{"formula": "F-modified Cu(111) (4.6 F nm⁻² added to the bare surface)", "case": "recoil ejection of CuF from the surface, kick along the outward normal to the group CuF as a whole with ligands that it shared with its neighbours, which has 9 Cu-Cu and 2 F-Cu bonds to the surface and whose Cu lies 1.45 Å below the highest atom, 0.66 nm² cell at 0 K, one trajectory after a recoil of 5.387 eV", "xc": "r2SCAN molecular dynamics", "remark": "may be off, as the trajectory didn't conserve energy well", "surface-normal KE of CuF at 15.4 fs [eV]": 4.75, "surface-normal KE of CuF at 30.9 fs [eV]": 3.87, "surface-normal KE of CuF at 50.48 fs [eV]": 2.97, "surface-normal KE of CuF at 70.04 fs [eV]": 2.17, "surface-normal KE of CuF at 92.92 fs [eV]": 1.49, "surface-normal KE of CuF at 122.34 fs [eV]": 1.09}